Computed values

## AuIn2 [Fm-3m]
MGGAC results
density of states within about 0.2 eV of the Fermi energy: 0.333 states/eV per atom
mean magnitude of the group velocity on the Fermi surface: 12.39 10⁵ m/s

## Sc3Ru3BP2 [P-62m], (10-10) slab, film thickness 11.3 Å
HSE12s results
density of states within about 0.2 eV of the Fermi energy: 0.299 states/eV per atom

## LaPd2Ga [R-3m], (11-20) slab, film thickness 8.8 Å
HSE06 results
density of states within about 0.2 eV of the Fermi energy: 0.563 states/eV per atom

## Ba2CaFeO6 [Fm-3m], (110) slab, film thickness 8.7 Å
HSE06 results
density of states within about 0.2 eV of the Fermi energy: 0.168 states/eV per atom
spin polarization near EF: -100 %
maximum atom-resolved spin moment: 2.741 μ_B